Computed values

monoclinic Lu7Y8CoO32 [No. 8] | r2SCAN (remark: the magnetic order is undecided) | maximum atomic magnetic moment μ_max: 2.93 Bohr magnetons | volume magnetization μ0M: 0.08 T | energy of the lowest non-ferromagnetic order relative to the ferromagnetic state: 0.0 meV per magnetic atom
rhombohedral BiSb3Se6 [No. 160] | HSE06+D3 | magnetic moment: 0.00 μ_B/atom
LaMg6Ge2 [P-3m1], (10-10) surface | r2SCAN | electron work function: 3.63 eV
rhombohedral La4Ti3O12 (lanthanum titanium oxide) [No. 148], (0001) face | band alignment (HSE06, as a correction to r²SCAN) | HSE06 conduction band offset relative to GaN: 1.71 eV | HSE06 VBO for holes coming from GaN: -0.26 eV | HSE06 barrier min(Φe, Φh) for injection from GaN at the most stable surface: -0.26 eV
monoclinic Ir32PdIn15B32 (iridium palladium indium boride) [No. 12] | r2SCAN | volume: 12.6 Å³/atom
calcite-type AlBO3 (10-14) | r²SCAN+rVV10 | electron affinity (semilocal DFT): 1.53 eV | ionization energy (IE) calculated with a semilocal XC functional: 8.35 eV
orthorhombic Mn-Co-Ga compound Mn2Co3Ga [No. 65] | r2SCAN | G-modulus: 108 GPa | Young's modulus (Y): 271 GPa
cubic ordered MgSe0.0625S0.9375 [No. 217] | r²SCANh | computed band-gap energy: 4.59 eV
monoclinic Ni3PtSi4 (nickel platinum silicide) [No. 11] | r2SCAN | particle elongation (Gibbs–Wulff construction): 1.08 | particle flatness (Wulff model): 1.11 | surface area fraction of the dominant form on the equilibrium crystal shape: 17.6 % | Wulff-averaged surface energy: 1.66 J/m2 | formation energy of a 5 nm nanoparticle: -0.358 eV per atom | sphericity Ψ of the equilibrium particle shape: 0.94
La3ScO6 [Ia-3] | HSE06 | E_form: -3.50 eV per atom
orthorhombic Ti4N3 (titanium nitride) [No. 65], (010) face | r2SCAN | surface energy σ: 1.86 J/m2
BaMg4Ge2 [P42/mnm] | PBEsol | E_form: -0.36 eV per atom
trigonal CoCuSb2 (cobalt copper antimonide) [No. 164] | r2SCAN (remark: the magnetic order is undecided) | magnetic moment: 0.07 μ_B/atom
monoclinic B4C (11-1) [No. 8] | r2SCAN (remark: may be polar) | surface energy σ: 3.52 J/m2
monoclinic Rb2HgSnS4 (rubidium mercury tin sulfide) [No. 5], (11-1) face | r2SCAN | surface energy σ: 0.32 J/m2
orthorhombic TaRuB (tantalum ruthenium boride) [No. 51], (201) face | r²SCAN+rVV10 | electron work function: 4.70 eV
AgHg2GaTe4 [I-42m] | HSE06+D3 | computed direct band gap: 0.73 eV | computed energy gap including spin-orbit interaction: 0.45 eV | density ρ: 7.22 g/cm³ | energy relative to the most stable decomposition products: 4 meV atom⁻¹
orthorhombic W-Ru compound WRu2 [No. 71] | r2SCAN | density ρ: 14.88 g/cm³ | atomisation energy per atom: 6.73 eV per atom | electronic density of states at the Fermi level N(EF): 1.237 per eV per atom
trigonal GaSrSiH [No. 156] | HSE06 | computed direct band gap: 1.73 eV | computed energy gap including spin-orbit interaction: 0.95 eV
rhombohedral Hg2In2Te (mercury indium telluride) [No. 166], (01-18) face | r²SCAN+rVV10 | electron work function: 4.02 eV
Cu5Au6 [Immm], (123) surface | RPBE | RPBE-calculated adsorption energy E_ads for CO: -0.52 eV | RPBE-calculated adsorption energy E_ads for COOH: 0.09 eV | DFT-RPBE adsorption energy of CO relative to that of COOH: -0.61 eV
L12 Al3Dy (111) | r2SCAN | electron work function: 4.13 eV
tetragonal Sc5Cu2Sb (scandium copper antimonide) [No. 140] | PBEsol | volume: 19.8 Å³/atom
YGa31O48 [P1], (01-1) surface | r2SCAN | surface energy σ: 1.46 J/m2